DFT results

Formula & Space group & Case & Method & Electronic DOS in a window of about ±0.4 eV centered on the Fermi energy [states/eV per atom] \\
\hline
CaAg4Al6 & P-6m2 & Cu substituting for Ag (9-fold site), 1 in 12 & DFT (PBEsol) & 0.302 \\